With DD-PBE0 on HSE06 geometries, we obtain for Nb on Zr's site next to a vacancy of O in monoclinic ZrO2 in P21/c (charge 0, spin 1/2, on the O site with 4 Zr at a mean 2.21 Å, about C1 symmetry, nucleus: Zr with 6 O at 2.07 to 2.22 Å, 3.39 Å from the atom with the most spin) (remark: hardly checked against measurements for such a metal; the isotropic part is numerically unsure by about 3 MHz; the isotropic part lacks core polarization) an isotropic component of the ⁹¹Zr hyperfine tensor of 12.6 MHz.